1. fcc-Rh(111)/bcc-Mo(110)/fcc-Rh(111) double interface enclosing 4 atomic planes of Mo, layers given from bottom to top, coincidence supercell of 6:5:6 surface cells, strain ≤ 3%, close-packed directions rotated by 19° then 19° from one crystal to the next, leads in twin orientation: r²SCAN (remark: an idealized interface; a lower structure may exist) interlayer distance between Mo and the upper Rh 2.24 angstrom, shortest molybdenum–rhodium distance between the molybdenum and the rhodium on top of it 2.42 angstrom
2. hcp Ru(0001) / 3 atomic planes of N-terminated rock-salt TiN(111) / fcc Rh(111) junction, films in order from the bottom, supercell of 9/7/9 surface cells, strained ≤ 1.4% to match, close-packed rows of each film at 19° then 19° to those of the film below: r²SCAN (remark: an idealized interface) interlayer distance from the underlying Ru to the TiN 1.43 angstrom, min. Ru-N interatomic distance, Ru/TiN (bottom interface) 1.95 angstrom, min. Ru-Ti interatomic distance, Ru/TiN (bottom interface) 2.75 angstrom
3. the fcc Cu(111) / Zr-terminated CrB-type ZrSi(010) junction, listed from the bottom up, matched at 15:6 surface cells, strained by up to 1.5%, close-packed rows parallel: r²SCAN (remark: an idealized interface) interplanar distance across the Cu/ZrSi interface (Cu lower, ZrSi upper) 2.26 angstrom, shortest Cu-Si distance between the lower Cu and the upper ZrSi 2.42 angstrom, shortest Cu-Zr distance between the lower Cu and the upper ZrSi 2.59 angstrom
4. the fcc Cu(111) / 4 atomic planes of rock-salt TiC(001) / fcc Cu(111) junction, listed from the bottom up, matched at 5:3:5 surface cells, strained by up to 1.8%, each crystal's close-packed rows turned from the last one's by 14° then 14°, the two leads aligned: r²SCAN (remark: an idealized interface) interlayer distance from the underlying Cu to the TiC 1.96 angstrom, min. Cu-C interatomic distance, Cu/TiC (bottom interface) 1.93 angstrom, min. Cu-Ti interatomic distance, Cu/TiC (bottom interface) 2.75 angstrom
5. hcp Ru(0001) / 4 atomic planes of bcc Mo(110) / hcp Ru(0001) junction, films in order from the bottom, supercell of 15/14/15 surface cells, strained ≤ 1.8% to match, close-packed rows of each film at 11° then 11° to those of the film below: r²SCAN (remark: an idealized interface) interlayer distance between Mo and the upper Ru 2.28 angstrom, shortest molybdenum–ruthenium distance between the molybdenum and the ruthenium on top of it 2.45 angstrom
6. the L12 Al3Sc(111) / 3 atomic planes of N-terminated rock-salt TiN(111) / L12 Al3Sc(111) junction, listed from the bottom up, matched at 1:4:1 surface cells, strained by up to 2.3%, close-packed rows parallel, the two leads aligned: r²SCAN (remark: an idealized interface) Al3Sc/TiN interfacial spacing (Al3Sc underneath) 1.15 angstrom, minimum Al-N distance at the interface between the lower Al3Sc and the TiN 1.99 angstrom, minimum Al-Ti distance at the interface between the lower Al3Sc and the TiN 2.92 angstrom, minimum Sc-N distance at the interface between the lower Al3Sc and the TiN 2.18 angstrom, minimum Sc-Ti distance at the interface between the lower Al3Sc and the TiN 3.04 angstrom
7. fcc Cu(111) / 4 atomic planes of W2N (fcc metal with ordered N in half of its octahedral holes)(001) / fcc Cu(111) junction, layers given from bottom to top, coincidence supercell of 10:3:10 surface cells, strain ≤ 1.4%, close-packed directions rotated by 14° then 14° from one crystal to the next, leads in twin orientation: r²SCAN (remark: an idealized interface) interlayer distance from the underlying Cu to the W2N 2.32 angstrom, min. Cu-N interatomic distance, Cu/W2N (bottom interface) 2.59 angstrom, min. Cu-W interatomic distance, Cu/W2N (bottom interface) 2.62 angstrom
8. Si-terminated fluorite CoSi2(111) / one sheet of graphene / Si-terminated fluorite CoSi2(111) junction, listed from the bottom up, matched at 3:7:3 surface cells, each crystal's close-packed rows turned from the last one's by 11° then 11°, the two leads aligned, taking the sheet's zigzag rows: r2SCAN+rVV10 (remark: an idealized interface) interlayer spacing (between the lower CoSi2 and the graphene) 3.38 Å, shortest Si-C distance (between the lower CoSi2 and the graphene) 3.41 Å